Dy1 Sb1 Sc1 (101) (space group P4/nmm, tetragonal), top layer Sc, then Sb by r2SCAN+rVV10 → work function 3.11 eV
Zr5Sn3S (space group P63/mcm), (10-10) surface, ending in Sn over Zr by r2SCAN → tensile surface stress averaged over directions 3.1 N/m
Ag2 Ba2 Ni1 O2 Se2 (space group I4/mmm, tetragonal), neutral point defect Vac_Se, selenium chemical potential at its upper limit by r2SCAN → formation energy 2.32 eV
ordered CuIn₀.₅Al₀.₅Te₂ (103) (space group I4̄2m, tetragonal), top layer a half-occupied layer of Cu, then Te, from the bulk band edges by HSE06 → electron affinity 3.98 eV
C4H12CaO10 (space group P-1), (001) surface, ending in half a plane of O over 2 H, from the bulk band edges by HSE06 → electron affinity 1.90 eV
GeSb2Te4 (space group R3m), N on Te's site, site 3a at 0 0 0.11 by HSE06 → transition level above valence band (0/-1) 0.00 eV, transition level below conduction band (0/-1) 0.40 eV
B1 O3 Pr1 (space group Pnma, orthorhombic), point defect Prᵢ by r2SCAN with HSE06 band edges → zero phonon line (hole capture at charge +2) 3.95 eV, relaxation energy (hole capture at charge +2) 0.98 eV, mean phonon energy (hole capture at charge +2) 59 meV, classical barrier to nonradiative capture (hole capture at charge +2) 2.23 eV, emission peak if radiative (hole capture at charge +2) 2.96 eV, emission width at 300 K (hole capture at charge +2) 0.63 eV
Ca1 Mo1 O5 Si1 (100) (space group C2/c, monoclinic), top layer O, then O and CaMoSiO, from the bulk band edges by r2SCAN+U → electron affinity 4.37 eV
palmierite-type Sr₃(PO₄)₂, point defect Oᵢ, at the chemical potential limit most favorable to the defect by r2SCAN with HSE06 band edges (remark: further charges may be stable) → formation energy with Fermi level at valence band top (charge +2) 1.67 eV, formation energy with Fermi level at valence band top (charge +1) 1.97 eV, formation energy with Fermi level at valence band top (charge 0) 3.29 eV, formation energy with Fermi level at valence band top (charge -1) 6.74 eV, formation energy with Fermi level at valence band top (charge -2) 10.09 eV
As1 Mn1 Pd2 (100) (space group Fm3̄m, cubic), top layer a half-occupied layer of MnAs, then 2 Pd by r2SCAN → outer atoms move out from slab middle (Mn) -0.47 Å, outer atoms move out from slab middle (As) -0.25 Å
Cd1 Mg2 O3 (space group P3̄m1, trigonal), point defect In_Cd, at the chemical potential limit most favorable to the defect by r2SCAN with HSE06 band edges → formation energy with Fermi level in mid gap -0.54 eV
cubic BaF₂ (110) (space group Fm3̄m, cubic), top layer a half-occupied layer of BaF₂, then BaF₂, from the bulk band edges by HSE06 → ionization energy 8.29 eV
Ca1 P4 (001) (space group P2₁/c, monoclinic), top layer a half-occupied layer of P, then P and P by r2SCAN → work function 5.26 eV
O1 Sn1 (110) (space group Cmce, orthorhombic), top layer O, then Sn, pattern: 1 of 2 that end so, from the bulk band edges by r2SCAN+rVV10 → electron affinity 3.41 eV; vs experiment: O1 Sn1 (P4/nmm): electron affinity = 3.8 eV (printed film about 4 nm thick, UPS)
La3SbO7 (space group Cmcm), (110) surface, ending in half a plane of O over O by r2SCAN → mean surface energy 1.03 J/m², filled surface states above valence top 0.62 eV, empty surface states below conduction bottom 0.46 eV, mean tensile surface stress averaged over directions 1.4 N/m
Ca1 Mg1 O6 Si2 (space group C2/c, monoclinic), point defect Al_Mg, at the chemical potential limit most favorable to the defect by r2SCAN with HSE06 band edges → formation energy with Fermi level at valence band top (charge +1) -3.89 eV, formation energy with Fermi level at valence band top (charge -1) 6.92 eV
low quartz (SiO₂), B_Si–Zr_Si pair by PBE0 → binding energy (positive if they attract) (B_Si(0) + Zr_Si(0) → B_Si–Zr_Si(0)) 0.47 eV, binding energy (positive if they attract) (B_Si(-1) + Zr_Si(0) → B_Si–Zr_Si(-1)) 0.31 eV
Nb2 O7 Sn2 (111̄) (space group C2/m, monoclinic), top layer 2 O, then SnNb, from the bulk band edges by HSE06 → electron affinity 4.71 eV
Rb2In2(Te4O10)(TeO3)2 (space group P-1), self-trapped hole by r2SCAN → trapping energy 0.61 eV, level above valence band 1.64 eV, distortion energy 1.03 eV, hopping barrier 0.28 eV
Hf1 Ru2 Y1 (110) (space group P4/mmm, tetragonal), top layer Hf1 Ru2 Y1, then Hf1 Ru2 Y1 by r2SCAN → work function 3.84 eV
Ba1 N2 O2 Si2 (space group Pbcn, orthorhombic), point defect Al_Si, at the chemical potential limit most favorable to the defect by r2SCAN with HSE06 band edges (remark: further charges may be stable) → formation energy with Fermi level at valence band top (charge 0) 2.60 eV, formation energy with Fermi level at valence band top (charge -1) 3.67 eV
Cu3 P1 S2 Se2 (space group Pmn2₁, orthorhombic), point defect Hᵢ, at the chemical potential limit most favorable to the defect by r2SCAN with HSE06 band edges → formation energy with Fermi level at valence band top (charge +1) 1.08 eV, formation energy with Fermi level at valence band top (charge 0) 2.10 eV, formation energy with Fermi level at valence band top (charge -1) 2.49 eV
ordered Ga₀.₂Al₀.₈P (010) (space group Imm2, orthorhombic), top layer GaP, then AlP, from the bulk band edges by HSE06 → electron affinity 3.89 eV
Al1 Ba2 In1 O5 (101̄0) (space group P6₃/mmc, hexagonal), top layer a half-occupied layer of O, then Ba₃In₂O₂, 4 O and Ba₂Al₄O₄ by r2SCAN → tensile surface stress averaged over directions 1.2 N/m